When a Ga atom (bonded to 5 O at 1.87 to 2.13 Å) (the lower in coupling of 2 such) in a-InGaZnO4 model prepared by cooling at 3 K/ps (undefected host, quenched structure no. 3) is calculated with r2SCAN with semicore states (remark: such values missed their lab check; a learned potential made the glass), the ⁷¹Ga NMR quadrupolar coupling parameter C_Q is -16.4 MHz.
When a Ga atom (bonded to 5 O; 3.72 Å from the defect) at an O vacancy holding one H (charge -1; as H on metal; the missing O was bonded to 2 In and 1 Ga; nearest metals Ga at 1.5 Å, In at 2.0 Å, In at 2.4 Å, Ga at 3.0 Å and Ga at 3.4 Å) in amorphous In-Ga oxide (In:Ga = 1:2) is calculated with r2SCAN meta-GGA (remark: such values missed their lab check; a learned potential made the glass; metals trap two of the electrons, and in HSE06 such forms are almost never as stable as charge +1), the ⁷¹Ga NMR quadrupolar coupling parameter C_Q is 21.3 MHz and the EFG asymmetry parameter η is 0.25.